Computed values

We ran DFT-HSE06 on Na2Mg6(CO3)7 (P-3) (remark: the crystal is unstable) and found that its decomposition energy per CO2 released is 1.01 eV per molecule.